Computed values

Task: estimate the r²SCAN result for leiteite ZnAs2O4.
Answer: enthalpy of formation -1.40 eV/atom

Task: estimate the r²SCAN result for the strontium lanthanum zirconium nitride SrLa8Zr7N16 (P-1).
Answer: enthalpy of formation -1.67 eV/atom